| Formula | Symmetry | Method | Calculated energy band gap [eV] |
|---|---|---|---|
| LaPdSi | P-6m2 | HSE06 hybrid DFT | 0.00 |